Simulation summary

Formula & System & Method & Remark & 0 K thermochemical limit for the reaction [eV] \\
\hline
gas-phase dissociative electron attachment e⁻ + LaMeCl2 → LaMeCl⁻ + Cl & - & PBE0-D3(BJ)//ωB97X-D3(BJ) & not checked against measurements & 4.32 \\
the gas-phase dissociative electron attachment e⁻ + Hacac → CH3C(OH)CHCO + CH3⁻ & parent molecule: acetylacetone (enol) & r2SCAN-D4//ωB97X-D3(BJ) & not checked against measurements & 3.67 \\
gas-phase ion-pair formation e⁻ + SnMe2F → SnMeF⁺ + CH3⁻ + e⁻ & - & ωB97M-V//ωB97X-D3(BJ) & not checked against measurements & 9.94 \\
the gas-phase dissociative electron attachment e⁻ + WSF2 → WSF⁻ + F & - & ωB97M-V//ωB97X-D3(BJ) & not checked against measurements; a ground state's spin is unsure & 3.97 \\
electron-impact dissociative attachment of TaFCl$_2$ gas forming TaCl$_2$ and F⁻ & - & B2GP-PLYP-D3(BJ)//ωB97X-D3(BJ) & not checked against measurements; a ground state's spin is unsure & 3.07 \\
gas-phase dissociative electron attachment e⁻ + Te(iPr)F → Te(iPr) + F⁻ & - & B2GP-PLYP-D3(BJ)//ωB97X-D3(BJ) & not checked against measurements; a structure keeps a stray imaginary mode & 0.17 \\
the gas-phase dissociative electron attachment e⁻ + SiH3Br → SiH2Br + H⁻ & - & CCSD(T)//ωB97X-D3(BJ) & not checked against measurements & 3.15 \\
gas-phase dissociative electron attachment e⁻ + ZrCl4(NCMe) → ZrCl4⁻ + MeCN & NCMe: acetonitrile & r2SCAN-D4//ωB97X-D3(BJ) & not checked against measurements & -0.81 \\